Relaxed structures from a DFT study of N on O's site near the interface of amorphous HfO2 on amorphous InGaZn4O7

They can include metastable forms and reference structures, such as a clean host or a free molecule. Learned potentials proposed many of the starting structures, and made any amorphous part.

A periodic cell (Ga11Hf40In11NO156Zn44, net moment 1 μB), relaxed in r2SCAN:
263
Lattice="11 0 0 0 11 0 0 0 26.5684" pbc="T T T"
O 4.451 8.54 0.067
O 10.952 6.9 0.534
O 3.019 6.405 0.683
O 9.849 9.274 0.7
O 6.837 9.006 0.881
In 3.05 3.001 1.018
Zn 0.227 10.79 1.019
Zn 7.332 7.089 1.1
Zn 6.02 1.641 1.231
O 6.244 5.488 1.336
Zn 2.933 8.335 1.376
O 1.497 4.362 1.512
In 8.245 10.416 1.518
O 5.052 10.961 1.509
O 1.854 9.871 1.561
N 9.819 0.879 1.951
Zn 4.412 5.859 2.063
Zn 10.231 7.85 2.132
Zn 3.242 0.018 2.266
O 4.565 3.766 2.343
Zn 5.618 9.252 2.512
O 2.479 1.8 2.639
O 8.828 4.121 2.644
Zn 6.696 4.136 2.689
O 8.425 7.313 2.745
Ga 8.928 2.33 2.837
O 4.361 7.832 2.787
O 7.033 2.034 2.872
Zn 1.418 5.28 3.189
O 7.194 10.101 3.46
Zn 0.851 2.003 3.641
O 0.071 6.575 3.635
O 3.294 5.634 3.84
O 10.268 9.201 3.879
O 4.112 10.598 4.031
In 3.558 3.421 4.093
In 8.894 5.715 4.052
Zn 5.906 0.518 4.168
O 9.98 1.935 4.412
Zn 8.237 8.726 4.37
O 1.527 3.657 4.479
O 6.896 4.917 4.519
Ga 3.718 7.314 4.486
Zn 10.183 10.97 4.631
O 2.213 8.467 4.652
Ga 0.418 8.009 4.762
O 4.94 2.218 5.046
O 1.282 0.396 5.08
Ga 2.779 10.176 5.176
Zn 6.364 3.421 5.55
O 8.164 7.239 5.619
O 5.028 7.528 5.727
O 9.886 5.002 5.814
Zn 0.858 4.773 5.97
Zn 9.526 3.096 6.086
Zn 6.431 6.207 6.054
O 8.958 10.525 6.076
O 6.08 10.977 6.218
O 10.988 7.973 6.543
Ga 1.159 1.417 6.644
O 2.124 6.036 6.577
Zn 4.642 1.248 6.733
O 7.757 2.491 6.702
Zn 5.421 9.144 6.712
Ga 7.705 0.575 6.908
O 0.342 3.019 6.946
O 5.302 4.599 6.894
O 3.449 9.809 6.874
In 9.379 6.63 7.284
Zn 10.172 9.623 7.343
O 2.823 1.322 7.426
Zn 3.639 5.326 7.519
O 0.179 0.288 7.73
Zn 1.756 7.503 7.758
O 7.586 5.573 7.974
O 6.342 8.437 8.333
In 6.535 3.71 8.444
O 5.247 2.037 8.457
Ga 2.655 10.511 8.457
O 7.706 0.319 8.721
Zn 0.632 3.938 8.726
O 10.663 5.636 8.691
O 9.391 8.443 8.737
O 1.488 9.084 8.825
O 3.506 6.911 8.917
O 2.582 4.162 8.961
Zn 3.323 2.38 9.195
Zn 4.623 8.405 9.418
Ga 0.245 0.961 9.451
Zn 5.743 0.595 9.625
In 6.716 6.507 9.611
O 4.197 10.294 9.599
O 2.04 0.77 9.847
O 10.673 2.628 9.817
In 7.707 9.392 9.787
O 5.366 4.901 10.055
In 10.95 8.98 10.305
Zn 8.29 1.375 10.418
O 7.375 3.131 10.403
Ga 10.271 5.95 10.441
O 10.102 10.912 10.388
In 3.311 5.512 10.492
O 8.425 6.145 10.867
O 6.039 8.031 10.85
O 4.093 2.099 11.024
O 0.547 7.134 11.032
O 6.909 0.015 11.084
Zn 5.591 3.345 11.379
O 8.941 8.894 11.493
In 3.336 10.982 11.526
Zn 8.42 4.287 11.62
O 10.418 4.578 11.695
Zn 10.771 2.649 11.78
O 1.584 9.789 11.916
O 2.288 4.585 12.103
O 3.715 6.884 12.135
Zn 2.06 7.946 12.168
O 9.09 1.605 12.299
Zn 9.425 10.64 12.265
Zn 2.755 2.656 12.395
Zn 8.309 7.407 12.535
Ga 5.171 7.952 12.578
O 4.723 9.745 12.598
Zn 6.4 10.775 12.941
O 1.021 1.814 12.959
Zn 0.572 5.43 13.06
O 5.138 4 13.174
O 6.562 7.028 13.403
O 3.712 0.94 13.451
O 8.175 4.094 13.541
Zn 3.478 5.104 13.637
Zn 1.054 10.851 13.685
O 6.542 1.608 13.788
O 1.388 7.101 13.769
Ga 8.273 2.264 13.873
Zn 6.477 5.09 13.949
O 9.549 6.651 13.856
O 10.216 9.956 13.895
Zn 10.744 8.098 14.335
O 7.181 9.584 14.29
O 2.949 3.189 14.405
O 10.928 4.238 14.606
Zn 4.087 10.254 14.598
Hf 4.805 2.224 14.685
O 4.533 8.191 14.721
O 2.195 9.706 14.869
Hf 1.131 2.664 14.984
O 9.325 1.51 15.186
Hf 9.266 5.227 15.296
Hf 2.593 7.698 15.405
Hf 8.763 10.291 15.401
O 3.105 5.738 15.456
Hf 6.525 7.83 15.527
O 0.977 0.822 15.594
O 7.252 5.87 15.591
O 4.771 0.666 16.019
O 5.099 3.745 16.051
O 0.654 7.929 16.149
O 8.482 8.313 16.115
O 8.183 3.727 16.208
O 7.55 0.439 16.563
O 10.249 9.965 16.689
O 1.828 3.278 16.809
Hf 1.311 10.23 16.859
O 5.399 6.551 17.019
O 5.886 9.082 17.017
Hf 3.38 4.605 17.137
O 9.788 5.974 17.069
Hf 8.747 2.054 17.222
O 2.92 8.746 17.172
Hf 6.606 4.698 17.363
Hf 10.134 7.949 17.494
Hf 5.851 0.043 17.669
O 10.257 3.474 18.045
O 1.931 0.655 18.079
Hf 4.477 7.897 18.188
O 10.149 1.002 18.332
O 7.265 2.845 18.337
O 2.975 6.204 18.329
Hf 0.912 2.267 18.519
O 4.902 4.255 18.503
O 7.699 5.802 18.747
O 0.412 9.268 18.665
O 8.775 8.612 18.933
O 7.492 0.244 19.031
O 4.743 9.85 18.991
O 5.117 1.46 19.22
O 2.328 3.768 19.2
Hf 9.595 5.065 19.178
O 0.196 6.648 19.2
Hf 9.349 10.564 19.579
O 5.606 7.348 19.831
Hf 4.207 3.218 20.093
Hf 1.813 5.628 20.076
Hf 7.228 1.954 20.316
Hf 7.653 7.582 20.253
O 8.671 3.567 20.408
Hf 1.142 8.826 20.436
O 0.644 1.976 20.533
O 2.731 7.519 20.634
O 2.422 10.356 20.562
Hf 4.391 10.958 20.581
O 10.956 4.605 20.747
O 8.976 1.062 20.896
O 8.961 6.325 20.955
O 5.924 3.377 21.123
O 10.882 10.34 21.059
O 3.365 1.675 21.193
O 3.542 4.919 21.207
O 8.34 9.466 21.294
O 6.182 0.494 21.48
Hf 10.031 2.686 21.611
Hf 4.678 7.319 21.68
Hf 1.601 0.741 21.87
O 4.738 9.392 21.892
O 10.971 7.929 22.006
O 6.713 7.9 22.126
O 1.397 5.854 22.32
Hf 10.207 5.822 22.487
O 5.732 5.824 22.635
O 7.862 2.475 22.746
Hf 6.666 9.935 22.662
Hf 9.907 9.788 22.837
O 1.706 9.633 22.924
O 10.875 1.073 23.028
Hf 6.525 4.021 22.994
O 1.692 3.088 23.052
Hf 2.883 4.558 23.145
O 10.261 3.899 23.211
O 3.547 7.195 23.37
Hf 1.512 7.648 23.449
O 8.229 5.39 23.475
O 4.609 3.414 23.628
O 8.306 10.784 23.633
O 2.55 0.849 23.723
O 8.851 8.152 23.734
Hf 7.113 7.028 24.082
O 5.779 0.606 24.34
O 10.969 6.593 24.416
O 6.135 8.892 24.477
Hf 7.783 1.464 24.633
O 10.877 9.438 24.613
Hf 4.075 1.75 24.741
Hf 0.512 2.343 24.714
Zn 9.117 4.108 24.905
O 2.493 5.516 24.903
Hf 1.898 10.319 24.942
O 7.125 3.481 25.024
O 9.524 2.041 25.228
O 5.615 6.061 25.237
O 2.161 8.307 25.288
Hf 3.898 7.048 25.47
O 2.429 2.77 25.629
Hf 9.889 7.943 25.615
O 10.932 4.067 25.738
O 3.691 10.939 25.763
O 0.789 0.658 25.915
O 8.173 6.933 25.898
Hf 5.582 10.118 26.081
Zn 5.984 4.412 26.29
Hf 1.117 5.463 26.447
O 7.244 0.552 26.518
O 4.929 2.633 26.495

A periodic cell (Ga11Hf40In11NO156Zn44, charge +1), relaxed in r2SCAN:
263
Lattice="11 0 0 0 11 0 0 0 26.5684" pbc="T T T"
O 4.455 8.542 0.066
O 10.939 6.904 0.544
O 3.024 6.402 0.687
O 9.848 9.269 0.729
O 6.833 9.001 0.898
In 3.046 3.017 1.024
Zn 7.324 7.089 1.103
Zn 0.192 10.815 1.095
Zn 6.032 1.637 1.219
O 6.246 5.483 1.337
Zn 2.932 8.325 1.379
O 1.491 4.372 1.507
O 1.87 9.884 1.491
In 8.244 10.411 1.545
O 5.058 10.963 1.492
Zn 4.41 5.85 2.085
Zn 10.226 7.833 2.148
Zn 3.244 0.03 2.237
N 9.848 0.699 2.291
O 4.565 3.788 2.351
Zn 5.591 9.255 2.52
O 2.492 1.806 2.638
O 8.837 4.106 2.621
Zn 6.714 4.118 2.68
O 8.41 7.28 2.747
Ga 8.955 2.315 2.842
O 4.353 7.814 2.785
O 7.044 2.032 2.851
Zn 1.407 5.263 3.194
O 7.169 10.079 3.475
O 0.066 6.568 3.637
Zn 0.855 1.959 3.678
O 3.281 5.63 3.845
O 10.231 9.146 3.868
O 4.118 10.569 3.993
In 3.55 3.402 4.096
In 8.901 5.686 4.059
Zn 5.897 0.509 4.175
Zn 9.956 0.025 4.306
Zn 8.19 8.673 4.352
O 9.959 2.03 4.492
O 1.524 3.648 4.479
O 6.903 4.903 4.51
Ga 3.704 7.311 4.497
O 2.206 8.474 4.633
Ga 0.417 8.007 4.767
O 1.309 0.414 5.049
O 4.941 2.203 5.039
Ga 2.776 10.191 5.152
Zn 6.356 3.417 5.548
O 8.159 7.222 5.622
O 5.033 7.527 5.715
O 9.897 5.015 5.831
Zn 0.868 4.758 5.979
O 8.99 10.596 5.97
Zn 9.518 3.118 6.142
Zn 6.429 6.197 6.058
O 6.089 10.98 6.213
O 0.001 7.975 6.546
Ga 1.137 1.403 6.616
O 2.136 6.043 6.558
Zn 4.635 1.242 6.735
O 7.739 2.512 6.729
Zn 5.421 9.145 6.702
O 3.461 9.824 6.847
Ga 7.725 0.587 6.874
O 5.3 4.596 6.888
O 0.351 3.019 6.963
In 9.38 6.638 7.292
Zn 10.156 9.653 7.251
O 2.809 1.323 7.415
Zn 3.638 5.319 7.521
O 0.181 0.277 7.723
Zn 1.764 7.506 7.748
O 7.583 5.576 7.976
O 6.339 8.435 8.326
In 6.537 3.707 8.442
Ga 2.659 10.525 8.433
O 5.234 2.04 8.459
O 7.728 0.315 8.687
Zn 0.63 3.938 8.736
O 10.667 5.644 8.696
O 9.393 8.478 8.685
O 1.521 9.081 8.822
O 3.502 6.909 8.907
O 2.58 4.167 8.964
Zn 3.315 2.38 9.19
Ga 0.246 0.964 9.436
Zn 4.615 8.409 9.405
Zn 5.758 0.587 9.593
In 6.71 6.507 9.614
O 4.201 10.303 9.582
O 2.041 0.778 9.837
O 10.658 2.625 9.815
In 7.713 9.394 9.76
O 5.362 4.901 10.056
In 10.944 8.98 10.252
Zn 8.306 1.377 10.397
O 7.373 3.128 10.402
Ga 10.274 5.95 10.448
O 10.109 10.912 10.378
In 3.311 5.516 10.492
O 6.023 8.036 10.844
O 8.424 6.144 10.866
O 4.079 2.108 11.035
O 0.541 7.152 11.023
O 6.916 0.017 11.055
Zn 5.592 3.343 11.377
O 8.938 8.89 11.469
In 3.335 10.986 11.503
Zn 8.421 4.285 11.618
O 10.423 4.577 11.698
Zn 10.77 2.644 11.777
O 1.593 9.803 11.919
O 2.292 4.587 12.11
O 3.706 6.893 12.136
Zn 2.044 7.955 12.16
Zn 9.442 10.63 12.248
O 9.091 1.598 12.291
Zn 2.755 2.66 12.402
Zn 8.309 7.411 12.527
Ga 5.167 7.956 12.57
O 4.733 9.762 12.597
Zn 6.426 10.777 12.916
O 1.021 1.825 12.966
Zn 0.576 5.424 13.066
O 5.144 4.003 13.176
O 6.558 7.035 13.402
O 3.694 0.934 13.456
O 8.182 4.095 13.543
Zn 3.489 5.113 13.636
Zn 1.061 10.855 13.678
O 6.542 1.606 13.776
O 1.383 7.102 13.766
Ga 8.276 2.262 13.859
Zn 6.488 5.095 13.943
O 9.541 6.655 13.857
O 10.218 9.961 13.888
Zn 10.738 8.103 14.322
O 7.182 9.588 14.282
O 2.959 3.182 14.401
O 10.934 4.243 14.617
Zn 4.095 10.25 14.579
Hf 4.818 2.23 14.691
O 4.529 8.206 14.715
O 2.2 9.712 14.868
Hf 1.134 2.668 14.989
O 9.32 1.514 15.182
Hf 9.27 5.234 15.3
Hf 2.587 7.698 15.4
Hf 8.761 10.304 15.39
O 3.11 5.739 15.456
Hf 6.53 7.834 15.521
O 0.975 0.826 15.595
O 7.255 5.874 15.592
O 4.776 0.657 16.004
O 5.106 3.74 16.058
O 0.648 7.943 16.141
O 8.482 8.321 16.112
O 8.189 3.737 16.219
O 7.549 0.443 16.563
O 10.245 9.976 16.681
O 1.841 3.279 16.812
Hf 1.311 10.232 16.856
O 5.395 6.545 17.017
O 5.885 9.08 17.014
Hf 3.388 4.609 17.144
O 9.795 5.978 17.081
Hf 8.749 2.056 17.217
O 2.913 8.739 17.171
Hf 6.609 4.7 17.367
Hf 10.126 7.959 17.487
Hf 5.85 0.039 17.668
O 1.937 0.653 18.08
O 10.264 3.472 18.054
Hf 4.476 7.897 18.184
O 10.15 1 18.332
O 7.265 2.838 18.337
O 2.977 6.202 18.339
Hf 0.919 2.264 18.528
O 4.906 4.25 18.512
O 0.397 9.282 18.657
O 7.702 5.804 18.757
O 8.773 8.61 18.933
O 7.489 0.235 19.033
O 4.737 9.848 18.987
O 5.109 1.457 19.224
O 2.332 3.761 19.212
Hf 9.601 5.066 19.188
O 0.211 6.672 19.226
Hf 9.348 10.559 19.582
O 5.604 7.345 19.829
Hf 4.205 3.207 20.1
Hf 1.821 5.626 20.085
Hf 7.653 7.57 20.247
Hf 7.228 1.951 20.308
O 8.673 3.567 20.409
Hf 1.128 8.807 20.418
O 0.65 1.961 20.54
O 2.73 7.518 20.649
O 2.417 10.334 20.582
Hf 4.386 10.947 20.583
O 10.964 4.603 20.749
O 8.978 1.066 20.89
O 8.969 6.324 20.963
O 5.926 3.368 21.128
O 10.884 10.33 21.063
O 3.367 1.659 21.222
O 3.552 4.921 21.215
O 8.343 9.465 21.297
O 6.182 0.489 21.479
Hf 10.039 2.686 21.612
Hf 4.68 7.312 21.677
Hf 1.597 0.722 21.891
O 4.744 9.384 21.892
O 10.984 7.936 22.019
O 6.719 7.889 22.122
O 1.401 5.856 22.328
Hf 10.214 5.835 22.496
O 5.742 5.819 22.643
Hf 6.674 9.926 22.65
O 7.872 2.47 22.757
Hf 9.914 9.784 22.844
O 10.859 1.079 23.029
Hf 6.522 4.011 22.996
O 1.696 9.656 22.978
O 1.682 3.101 23.053
O 10.266 3.906 23.21
Hf 2.886 4.561 23.151
O 3.561 7.203 23.378
O 8.235 5.38 23.489
Hf 1.532 7.656 23.452
O 4.609 3.408 23.632
O 8.304 10.773 23.637
O 8.867 8.132 23.726
O 2.475 0.88 23.787
Hf 7.117 7.027 24.084
O 5.784 0.615 24.362
O 10.984 6.606 24.429
O 6.148 8.89 24.475
Hf 7.789 1.451 24.633
O 10.848 9.472 24.649
Hf 0.526 2.334 24.72
Hf 4.067 1.748 24.75
Zn 9.121 4.093 24.899
O 2.501 5.519 24.907
O 7.125 3.472 25.03
Hf 1.872 10.319 25.011
O 9.528 2.055 25.228
O 5.62 6.056 25.244
O 2.149 8.297 25.305
Hf 3.904 7.046 25.476
O 2.438 2.785 25.636
Hf 9.89 7.949 25.62
O 10.945 4.068 25.73
O 3.697 10.934 25.759
O 8.166 6.95 25.905
O 0.774 0.681 25.986
Hf 5.591 10.114 26.08
Zn 5.983 4.407 26.289
Hf 1.115 5.475 26.442
O 7.273 0.541 26.53
O 4.93 2.637 26.501

A periodic cell (Ga11Hf40In11NO156Zn44, charge -1), relaxed in r2SCAN:
263
Lattice="11 0 0 0 11 0 0 0 26.5684" pbc="T T T"
O 4.48 8.501 0.008
O 3.014 6.328 0.635
O 10.908 6.862 0.588
O 9.817 9.253 0.768
O 6.822 9.023 0.915
In 2.979 3.006 0.981
Zn 7.29 7.094 1.126
Zn 5.987 1.633 1.24
O 1.897 9.895 1.21
Zn 0.125 10.841 1.154
O 6.21 5.471 1.338
Zn 2.935 8.301 1.311
O 1.421 4.352 1.443
O 5.031 10.944 1.483
In 8.223 10.446 1.57
Zn 4.374 5.811 2.062
Zn 3.2 0.013 2.182
Zn 10.176 7.821 2.193
N 9.795 0.691 2.344
O 4.52 3.722 2.313
Zn 5.562 9.25 2.534
O 2.401 1.772 2.58
O 8.777 4.081 2.617
Zn 6.691 4.103 2.682
O 4.295 7.814 2.738
O 8.367 7.237 2.771
O 6.988 1.999 2.892
Ga 8.928 2.289 2.909
Zn 1.374 5.216 3.144
O 7.12 10.043 3.504
Zn 0.755 1.932 3.657
O 0.049 6.489 3.677
O 3.257 5.605 3.808
O 10.216 9.062 3.902
In 3.501 3.35 4.05
O 4.065 10.583 3.963
In 8.891 5.644 4.066
Zn 5.87 0.513 4.163
Zn 9.899 10.992 4.279
Zn 8.181 8.648 4.357
O 1.494 3.618 4.454
O 6.87 4.891 4.51
Ga 3.66 7.295 4.452
O 9.931 2.116 4.55
O 2.173 8.463 4.614
Ga 0.394 7.947 4.787
O 1.304 0.418 5.05
O 4.895 2.215 5.057
Ga 2.748 10.182 5.145
Zn 6.316 3.419 5.563
O 8.117 7.207 5.651
O 4.995 7.541 5.662
Zn 0.852 4.747 5.946
O 9.877 5.031 5.87
Zn 6.388 6.213 6.003
O 8.957 10.601 5.985
Zn 9.499 3.13 6.163
O 6.052 10.987 6.215
Ga 1.116 1.409 6.606
O 2.116 6.027 6.561
O 10.986 7.968 6.572
Zn 4.605 1.241 6.742
Zn 5.396 9.141 6.682
O 7.701 2.522 6.758
O 3.433 9.816 6.842
Ga 7.695 0.591 6.874
O 5.319 4.645 6.914
O 0.358 3.03 6.986
Zn 10.13 9.657 7.236
In 9.366 6.634 7.305
O 2.787 1.317 7.428
Zn 3.629 5.327 7.517
O 0.185 0.268 7.729
Zn 1.727 7.484 7.764
O 7.637 5.537 8.054
O 6.321 8.431 8.305
In 6.549 3.701 8.449
Ga 2.638 10.522 8.435
O 5.22 2.053 8.459
O 7.699 0.318 8.691
Zn 0.637 3.959 8.734
O 10.701 5.683 8.718
O 9.375 8.489 8.696
O 1.518 9.07 8.846
O 3.5 6.905 8.912
O 2.588 4.171 8.978
Zn 3.306 2.378 9.197
Ga 0.246 0.975 9.434
Zn 4.61 8.41 9.389
Zn 5.744 0.594 9.59
In 6.719 6.497 9.627
O 4.192 10.303 9.579
O 10.664 2.638 9.815
In 7.689 9.395 9.759
O 2.036 0.778 9.852
O 5.369 4.9 10.081
In 10.928 8.989 10.253
Zn 8.295 1.371 10.407
O 7.378 3.125 10.421
O 10.103 10.927 10.379
In 3.324 5.519 10.499
Ga 10.276 5.962 10.465
O 6.035 8.038 10.829
O 8.431 6.152 10.899
O 4.088 2.108 11.038
O 6.902 0.024 11.061
O 0.516 7.177 11.073
Zn 5.596 3.343 11.394
O 8.924 8.901 11.472
In 3.348 10.992 11.52
Zn 8.429 4.287 11.628
O 10.433 4.584 11.707
Zn 10.774 2.649 11.774
O 1.603 9.817 11.936
O 2.301 4.608 12.12
O 3.714 6.907 12.131
Zn 2.055 7.97 12.176
Zn 9.438 10.638 12.247
O 9.094 1.607 12.301
Zn 2.758 2.673 12.393
Zn 8.332 7.421 12.552
Ga 5.182 7.956 12.555
O 4.735 9.744 12.592
O 1.034 1.834 12.95
Zn 6.405 10.785 12.922
Zn 0.59 5.442 13.07
O 5.164 4.013 13.196
O 6.564 7.041 13.404
O 3.741 0.931 13.469
O 8.199 4.107 13.555
Zn 3.498 5.112 13.657
Zn 1.072 10.855 13.683
O 6.555 1.612 13.787
O 1.404 7.112 13.787
Ga 8.284 2.276 13.873
O 9.55 6.666 13.9
O 10.225 9.96 13.874
Zn 6.509 5.101 13.97
Zn 10.763 8.114 14.341
O 7.195 9.598 14.273
O 2.972 3.19 14.395
O 10.94 4.259 14.609
Zn 4.1 10.251 14.603
Hf 4.821 2.223 14.692
O 4.537 8.205 14.749
O 2.21 9.707 14.893
Hf 1.144 2.683 14.979
O 9.325 1.517 15.189
Hf 9.294 5.232 15.342
Hf 2.597 7.697 15.438
Hf 8.768 10.337 15.373
O 3.133 5.743 15.474
Hf 6.532 7.848 15.522
O 0.997 0.834 15.56
O 7.291 5.898 15.603
O 4.792 0.678 16.043
O 5.127 3.739 16.082
O 8.484 8.359 16.13
O 8.171 3.737 16.218
O 0.66 7.935 16.17
O 7.555 0.448 16.569
O 10.272 10.005 16.628
O 1.843 3.306 16.776
Hf 1.333 10.275 16.86
O 5.443 6.571 17.024
O 5.902 9.104 17.009
O 9.833 6.022 17.12
Hf 3.435 4.576 17.153
O 2.919 8.758 17.212
Hf 8.75 2.063 17.258
Hf 6.642 4.72 17.402
Hf 10.105 8.041 17.47
Hf 5.879 0.067 17.686
O 10.267 3.48 17.904
O 1.96 0.714 18.045
Hf 4.513 7.917 18.184
O 10.184 1.033 18.334
O 3.018 6.203 18.317
O 7.313 2.905 18.402
Hf 0.939 2.323 18.522
O 4.972 4.288 18.544
O 0.355 9.377 18.654
O 7.748 5.839 18.787
O 8.772 8.659 18.953
O 4.796 9.845 18.996
O 7.574 0.348 19.052
O 2.498 3.724 19.094
O 5.083 1.447 19.196
Hf 9.697 5.056 19.153
O 0.316 6.809 19.331
Hf 9.42 10.618 19.622
O 5.642 7.361 19.826
Hf 1.901 5.595 20.038
Hf 4.258 3.156 20.087
Hf 7.697 7.537 20.224
O 0.249 4.35 20.316
Hf 7.347 2.011 20.414
O 8.829 3.596 20.395
Hf 1.117 8.713 20.364
O 0.798 1.816 20.494
O 2.465 10.244 20.612
Hf 4.413 10.936 20.59
O 2.789 7.496 20.661
O 9.118 1.14 20.941
O 9.09 6.332 20.938
O 5.963 3.425 21.107
O 10.96 10.291 21.074
O 3.471 4.806 21.248
O 3.433 1.613 21.308
O 8.419 9.508 21.336
O 6.242 0.48 21.43
Hf 10.302 2.777 21.539
Hf 4.705 7.358 21.677
Hf 1.648 0.625 21.938
O 4.797 9.405 21.908
O 6.78 7.895 22.107
O 0.039 7.998 22.08
O 1.312 5.846 22.291
O 5.71 5.848 22.607
Hf 6.73 9.94 22.62
O 7.7 2.443 22.738
Hf 10.013 6.133 22.726
O 1.437 2.995 22.889
Hf 9.983 9.84 22.862
O 10.856 0.98 23.023
Hf 6.42 4.022 23.039
O 10.163 4.139 22.99
Hf 2.68 4.443 23.101
O 1.752 9.662 23.116
O 3.619 7.325 23.399
Hf 1.598 7.639 23.474
O 4.495 3.398 23.585
O 8.125 5.372 23.568
O 8.982 7.919 23.652
O 8.32 10.717 23.695
O 2.377 0.911 23.907
Hf 7.074 7.046 24.105
O 5.767 0.601 24.307
O 0.045 6.63 24.545
O 6.218 8.915 24.464
Hf 7.74 1.448 24.603
Hf 4.066 1.731 24.744
Hf 0.537 2.215 24.727
O 10.801 9.492 24.714
Zn 9.142 4.034 24.776
O 2.461 5.559 24.786
O 7.061 3.426 25.034
O 9.518 2.059 25.109
O 5.621 5.999 25.215
Hf 1.874 10.272 25.179
O 2.116 8.231 25.37
O 2.429 2.882 25.544
Hf 3.91 6.992 25.458
O 10.966 4.048 25.593
Hf 9.893 7.961 25.702
O 3.729 10.926 25.756
O 8.126 7.037 25.916
O 0.762 0.703 26.057
Hf 5.612 10.106 26.081
Zn 5.986 4.372 26.321
Hf 1.083 5.479 26.365
O 7.236 0.559 26.512
O 4.875 2.596 26.488
